According to r2SCAN+rVV10, cubic MoTa [#221] (remark: doubtful: it includes the strain energy of another functional's geometry) has a mixing energy relative to Mo and Ta in the Im-3m structure of -197.9 meV per atom.